MACE-MPA-0 (machine-learned potential) gives tetragonal CsRbClI (space group P4mm) ((001) plane strained biaxially by -1.2%) a volume per atom of 49.8 Å3/atom.
revTPSS gives cubic copper (space group Fm-3m) an elastic stiffness constant C<sub>44</sub> of 106.9 GPa, a Poisson's ratio (Voigt–Reuss–Hill average) of 0.333, a polycrystalline longitudinal sound velocity of 5.325 km s⁻¹, a S-wave velocity of the polycrystalline material of 2.665 km s⁻¹ and a Debye temperature (elastic) of 397.8 K. Measurements on Cu (Fm-3m) find a C44 of 75.3 GPa (fcc, single crystal, 298 K), a Poisson's ratio of 0.36 (298 K), a longitudinal speed of sound of 4760 m/s (298 K, annealed), a transverse speed of sound of 2260 m/s (mean value) and a Debye temperature of 343 K (fcc).